Task: estimate the r²SCAN ΔSCF on r²SCAN+rVV10 geometries result for a surface F atom (bonded to Hf, and to Hf of the adsorbate; 0.5 Å below the adsorbate-free surface's top heavy atom; one of 3 alike) beside reacted HfI4 (split into HfI3 (on F) and I (on Hf)) on fluorinated monoclinic HfO2(-111), with 18.3 F per nm² (coverage 0.76 per nm²) (remark: its lab check passed, but had no case like this; the surface is metastable, as it has a lower form; other products may be lower).
Answer: E_B(F 1s) (adsorbate-free surface E_vac = 0, calibrated to one experimental line) 691.95 eV

Task: estimate the PBEsol ΔSCF on r²SCAN+rVV10 geometries result for an F atom (in CHF2; bonded to C; one of 2 alike) of reacted CF2 (turned into CH2F2O (with H2O from the slab, with no bond to the surface)) on am-Al2O3 with a surface OH concentration of 7.2 per nm² (adsorption density 0.90 nm⁻²) (remark: its lab check passed, but had no case like this; one small patch, and a learned potential made the glass; the surface is metastable, as it has a lower form; other products may be lower).
Answer: E_B(F 1s) (adsorbate-free surface E_vac = 0, calibrated to one experimental line) 693.37 eV

Q: What does RPBE ΔSCF on r²SCAN+rVV10 geometries give for an F atom (bonded to C) of intact adsorbed CF2 on bare (0001)-oriented ruthenium surface (adsorption density 0.99 nm⁻²) (remark: its lab check passed, but had no case like this)?
A: The F 1s core-electron binding energy (CEBE) from E_F on a scale anchored to one measured line is 685.55 eV.